DFT results

We ran DFT-PBEsol on Zr on the Ca site (Zr_Ca) in CaYSe2 in P4/mmm, no. 123 (1-in-8 replacement) and found that its near-Fermi-level density of states (DOS, window half-width ≈ 0.4 eV) is 0.346 states/eV per atom.